Simulation summary

| compound | symmetry | system | method | theoretical direct band gap [eV] | experimental value |
|---|---|---|---|---|---|
| A-type Y2O3 | P-3m1 | - | PBE0@PBE | 6.916 | Y2O3 (Ia-3): band gap = 5.6 eV (approximate value) |
| BaSnGe3O9 | P-6c2 | at 16 GPa | HSE06@PBE | 5.620 | - |